| formula | symmetry | theory | bulk elastic modulus [GPa] |
|---|---|---|---|
| GaPd2Dy | Pnma | r²SCAN | 120 |
| C10H14MgN4O8 | P-1 | r2SCAN+rVV10 | 21 |
| GaCr4Nb | F-43m | r²SCAN | 223 |
| Fe2SrAsP | I4mm | r²SCAN | 63 |